Compound; Space group; System; Theory; Remark; Surface energy γ [J m-2]; expt.
(010) Al3PAs2 surface; Cc; d_slab = 6.0 Å; DFT-PBE; doubtful: it includes the strain energy of another functional's geometry; 0.86; -
(11-20) iron palladium surface; R-3m; d_slab = 8.1 Å; DFT-PBE; -; 1.65; -
(100) niobium arsenide surface; I41md; d_slab = 6.9 Å; DFT-r2SCAN; doubtful: it includes the strain energy of another functional's geometry; 2.34; -
(010) TaWMo surface; Fmm2; d_slab = 4.6 Å; PET-OMAD-S (machine-learned potential); -; 2.89; -
(010) WMoGeSi3 surface; Amm2; d_slab = 9.2 Å; PW91; doubtful: it includes the strain energy of another functional's geometry; 1.99; -
Co2GeSi; P21; (100) surface, 9.1 Å film; DFT-PBE; -; 1.44; -
(0001) CaMg2Sb2 surface; P-3m1; d_slab = 14.9 Å; PET-OMAD-S (machine-learned potential); -; 0.57; -
MnP-type MoAs; Pnma; (100) surface, 12.1 Å film; DFT-PBE; -; 2.00; -
rutile TiO2; P42/mnm; (100) surface, 6.9 Å film; DFT-PBEsol; -; 0.93; TiO2 (rutile, P42/mnm): mean surface energy = 2.2 J/m² (surface enthalpy)
(010) PdAuIn4Sb4 surface; C222; d_slab = 17.7 Å; DFT (LDA); doubtful: it includes the strain energy of another functional's geometry; 0.52; -
(100) Mg3F2Br4 surface; I4/mmm; d_slab = 3.9 Å; PET-MAD-S 1.6 (machine-learned potential); -; 0.34; -
(010) IrPtGeSi surface; P21/m; d_slab = 7.2 Å; CHGNet 0.3.0 (machine-learned potential); -; 0.79; -
(11-20) Al2CS surface; R3m; d_slab = 6.8 Å; DFT-PBE; doubtful: it includes the strain energy of another functional's geometry; 1.02; -
Ba2N; R-3m; (11-20) surface, 5.9 Å film; DFT-PBEsol; -; 0.39; -
(001) WMo surface; Imma; d_slab = 18.0 Å; DFT-PBEsol; doubtful: it includes the strain energy of another functional's geometry; 3.35; -
(001) BaAg2SnS4 surface; I222; d_slab = 12.5 Å; MACE-MPA-0 (machine-learned potential); -; 0.24; -